Simulation summary

1. chlorine interstitial close to the amorphous HfO2/amorphous InGaZn4O7 interface, 3.2 Å into the amorphous InGaZn4O7 from interface 2, bonded to 3 Hf + 1 In + 1 Zn at charge +3, bonded to 2 Zn at charge -1: HISS (remark: one site in one model; the glass itself may hold the carrier; includes a wider rearrangement of the stack; involves a charge at which the stack's own anions bond to each other; not converged with the cell's size; its depth differs with its charge; the same calculation in HSE06 missed its lab check) +3/+2 trap level above the valence band edge of amorphous InGaZn4O7 0.89 eV